Calculated properties

1. ZrGe4SiN8 (R3m): DFT (PBEsol) compression modulus 217 GPa